DFT results

Li4Al3Ge3O12Cl (P-43n) by r²SCAN => electron–LO-phonon coupling constant αe 2.22, stabilisation energy of the electron polaron 158 meV, electron-polaron mass m_pol 0.79 m₀, αh 14.5, average energy of the polar longitudinal-optic modes 69 meV